Within DFT (PBEsol), the (11$\bar{2}$0) facet of Y$_{2}$InP [No. 166] (3.9 Å film) is found to have a surface energy per unit area of 1.23 J/m2.
The (010) facet of SrH$_{2}$PbO$_{2}$Br$_{2}$ [No. 8] (6.0 Å film) was studied in HSE06 hybrid DFT, where its surface energy per unit area equals 0.41 J/m2.